DFT results

process 2 Dy(C5H5)2Cl(cr) → Dy2C20Cl2H20(g), chain structure, space group P212121, 4 formula units per primitive cell; rev-vdW-DF2 (remark: this method missed its lab check on differences between like compounds; this functional's sublimation energies depend on the pseudopotentials); sublimation energy at 0 K without ZPE: 151.6 kJ mol⁻¹; latent heat of sublimation at 298 K: 145.3 kJ mol⁻¹
solid Ta(C8H16N2)(C5Me5)(NHtBu) (C8H16N2 has SMILES C=C([N-]C(C)C)[N-]C(C)C), molecular crystal, space group P21/c, 4 formula units per primitive cell; r2SCAN+rVV10//rev-vdW-DF2 (remark: the same calculation in rev-vdW-DF2 missed its lab check on differences between like compounds); sublimation energy at 0 K without ZPE: 139.9 kJ mol⁻¹; sublimation enthalpy at 298 K from the static energy with a −2RT correction: 135.0 kJ mol⁻¹